Computed values

Task: estimate the GW (G₀W₀@PBEsol) result for Cu2O (Pn-3m) (at 3 GPa).
Answer: calculated band gap 1.2 eV
In the lab, Cu2O (cuprite, Pn-3m) at ambient pressure shows a band gap of 2.2 eV.

Q: What does HSE give for Cs4Sb3Br3 (Cm, no. 8)?
A: The calculated band gap is 0.0 eV.

Task: estimate the RPBE result for ordered Sn0.5Si0.5O2 (C2, no. 5).
Answer: calculated band gap 3.3 eV

Task: estimate the GGA-PBEsol result for Ba2VNiO6 (P4/mmm).
Answer: calculated band gap 0.0 eV

Task: estimate the GGA-PBE result for sodium lead titanium oxide (Na2PbTiO4) (I-4m2, no. 119).
Answer: calculated band gap 0.7 eV

Task: estimate the WC result for bismuth gallium oxide (BiGaO3) (R3c, no. 161) ((0001) biaxial strain, ε = -2.25%).
Answer: calculated band gap 3.0 eV

Task: estimate the HSEsol result for yttrium scandium gallium nitride (YSc2GaN4) (I-4m2, no. 119).
Answer: calculated band gap 1.7 eV

Task: estimate the HSE06@PBE result for CaMgAsI (Pmm2, no. 25).
Answer: calculated band gap 1.8 eV

Q: What does SCAN give for tin zinc oxide (SnZnO2) (Pm, no. 6) (P = 16 GPa)?
A: The calculated band gap is 0.0 eV.

Task: estimate the GGA-PBEsol result for CoNiGeSi (Pmn2_1, no. 31) (uniaxial strain ∥ [010]: +2.4%).
Answer: calculated band gap 0.0 eV

Q: What does PBE+rVV10L give for hafnium niobium germanide (HfNbGe4) (F222, no. 22) ((001) biaxial strain, ε = -3%)?
A: The calculated band gap is 0.0 eV.

Task: estimate the GGA-PBEsol result for In6NBr3 (Fm-3m, no. 225).
Answer: calculated band gap 0.0 eV

Q: What does B3LYP give for Si2GeO6 (C2) (+0.8% biaxial strain in the (001) plane)?
A: The calculated band gap is 7.0 eV.

Task: estimate the optB86b-vdW result for NaSb2NbO6 (P4mm, no. 99) (P = 2 GPa).
Answer: calculated band gap 0.6 eV

Task: estimate the rSCAN result for SrNbO2Se (P4/mmm, no. 123).
Answer: calculated band gap 0.0 eV

Q: What does rVV10+SOC give for ThAu intermetallic (Cmcm, no. 63) ((001) biaxial strain, ε = +1%)?
A: The calculated band gap is 0.0 eV.